According to transition-state theory on r²SCAN+rVV10, a single adatom of Cu at a step of type A (square microfacet) on Zn(0001) (remark: this method missed its lab check on barriers; the adatom is metastable, as it's lower once it enters or rearranges the surface) has a rate per path of hopping on the terrace (25 °C) of 1.1e+11 s⁻¹.

At the r²SCAN level, a Ga atom (bonded to 4 O; 2.65 Å from the defect) at an O vacancy (charge +2; the missing O was bonded to 2 Ga and 2 Zn; nearest metals Zn at 2.1 Å, Ga at 2.5 Å, Ga at 2.6 Å, Ga at 2.6 Å and Zn at 2.7 Å) in amorphous ternary oxide containing gallium and zinc in a mole ratio of 1 to 2 (remark: such values missed their lab check; a learned potential made the glass) shows a quadrupole coupling C_Q of ⁷¹Ga of 23.4 MHz and a field-gradient asymmetry η of 0.21.

According to HSE, a vacant Be site (Va_Be) in wurtzite beryllia (M_tot = 3 μ_B at q = +1, M_tot = 2 μ_B at q = 0) (remark: such energies were too low in their lab check) has a vertical emission energy if radiative (electron capture at charge +1) of 7.39 eV, a vertical photoionization energy (electron release from charge 0) of 9.32 eV, a vertical emission energy if radiative (hole capture at charge 0) of 0.25 eV and a vertical photoionization energy (hole release from charge +1) of 2.17 eV.

According to r²SCAN, an O atom (bonded to 3 In and 1 Ga; to 2 In and 1 Ga without the defect; 3.36 Å from the defect) at an O vacancy (charge +2; the missing O was bonded to 4 In; nearest metals In at 2.3 Å, In at 2.3 Å, In at 2.5 Å, In at 2.7 Å and Ga at 3.8 Å) in amorphous ternary oxide containing indium and gallium in a mole ratio of 2 to 1 (remark: not checked against measurements; a learned potential made the glass; without the cell's charged background, about 0.2 eV higher per unit of positive charge; with the core hole its sign may differ) has an initial-state O 1s binding-energy shift (relative to its element's mean in the defect-free film) of 0.84 eV and an initial-state O 1s binding-energy shift (relative to the same atom without the defect) of 0.76 eV.

At the PBEsol on HSE06 geometries level, an Ir-for-Hf substitution (Ir_Hf) in m-hafnia (charge +2, spin 3/2, about C1 symmetry, nucleus: Hf with 7 O at 2.03 to 2.23 Å, 3.21 Å from the atom with the most spin) (remark: the ground state is unsure) shows a net spin on the atom (in its Voronoi cell) of 0.003 electrons.

According to r²SCAN+rVV10, an unsupported (110) slab of rutile TiO2 (space group P42/mnm) containing 6 cation layers (2×1 cell, bare, 1 La_Ti + 1 H_i per 38 Å² cell, dopants in the middle layers) (remark: not checked against measurements) has a mean effective coordination number of La of 5.4, a mean bond length of La of 2.312 Å, a mean Bader charge of La of 2.13 e, a shortest distance from La to H of 2.91 Å and a mean change in the bond vectors far from the dopants of 0.05 Å.

At the r²SCAN+rVV10 level, the ligand transfer O* + WOF4 → O-WOF3* + F*, which hands F to a top Mo atom (originally bonded to 6 O) on bare (010) surface of α-MoO3 (1.29 nm² slab cell) (remark: the slab may be too thin) shows a F-Mo distance at the transition state (a bond that the reaction forms) of 1.99 Å, a W-O distance at the transition state (a bond that the reaction forms) of 1.96 Å, a W-F distance at the transition state (a bond that the reaction breaks) of 2.55 Å and a lower bound on the transition state's imaginary frequency of 78 cm-1.

At the HSE level, H-decorated O vacancy near the interface of amorphous HfO2 on amorphous SiO2 (1.5 Å deep in a-SiO2, measured from interface 1) (remark: one site in one model; the passivant doesn't stay bonded at the defect; its depth differs with its charge; not checked against measurements) shows a binding energy (positive if bound) relative to a free H atom (Fermi level at the VBM of amorphous HfO2) of 4.64 eV.